[PBEsol] Ba₃Sc₂S₆ in Fmmm, La replacing Ba (13-fold site), 1/9 substitution: unit-cell parameter a = 6.923 Å, lattice parameter b = 6.927 Å, c-axis length = 24.22 Å, mean dopant–neighbour distance over the 13 closest atoms = 3.393 Å, relative change in volume per atom = -1.538 %
[PBEsol] RbKTiCl₆ in F4̄3m, vanadium replacing Ti, 1/4 substitution: unit-cell parameter a = 9.764 Å, mean dopant–neighbour distance over the 6 closest atoms = 2.303 Å, relative change in volume per atom = -0.543 %
[PBEsol] HfNb2CN2 in Imm2: unit-cell parameter a = 3.136 Å, lattice parameter b = 4.402 Å, c-axis length = 9.573 Å, crystal density = 10.16 g/cc, nearest-neighbor distance averaged over all atoms = 2.194 Å, shortest interatomic distance d_min = 2.178 Å
[PBEsol] TaNb5C6 in P-6: unit-cell parameter a = 5.254 Å, c-axis length = 5.984 Å
[PBEsol] YCo₄B in P6/mmm, La replacing Y (20-fold site), 1/6 substitution: unit-cell parameter a = 4.942 Å, c-axis length = 6.756 Å, mean dopant–neighbour distance over the 20 closest atoms = 3.109 Å, relative change in volume per atom = 0.791 %
[PBE] BaAg₂SnSe₄ in I222, Cd replacing Ag, doped with 12.5% cadmium: unit-cell parameter a = 7.172 Å, lattice parameter b = 7.677 Å, c-axis length = 8.585 Å, relative change in volume per atom = 0.064 %
[PBEsol] ordered Sn₁.₅GeSi₀.₅N₄ in Pm, C replacing N (site 8 of 8), doped with 6.25% carbon: unit-cell parameter a = 8.344 Å, lattice parameter b = 3.227 Å, c-axis length = 8.436 Å, average distance from the impurity site to its closest neighbour = 1.834 Å, relative change in volume per atom = 0.954 %
[PBEsol] InGaNSb in P3m1, Sn replacing Ga, doped with 25% tin: unit-cell parameter a = 3.926 Å, c-axis length = 6.679 Å, average distance from the impurity site to its closest neighbour = 2.122 Å, relative change in volume per atom = 4.074 %
[PBEsol] TaW in Cmm2: unit-cell parameter a = 3.196 Å, lattice parameter b = 4.579 Å, c-axis length = 13.55 Å, crystal density = 18.32 g/cc, nearest-neighbor distance averaged over all atoms = 2.737 Å, shortest interatomic distance d_min = 2.690 Å
[PBEsol] HfSnSiGeO₈ in Imm2: unit-cell parameter a = 6.412 Å, lattice parameter b = 6.516 Å, c-axis length = 5.997 Å
[PBE+D3(BJ)] NbWS₄ in R3m, Ta replacing Nb, 1/4 substitution: unit-cell parameter a = 3.228 Å, c-axis length = 35.48 Å, mean dopant–neighbour distance over the 6 closest atoms = 2.446 Å, relative change in volume per atom = 0.157 %
[PBEsol] Pt8GeSi7 in Pm: unit-cell parameter a = 5.608 Å, lattice parameter b = 7.239 Å, c-axis length = 5.934 Å, conventional unit cell angle β = 90.09 degrees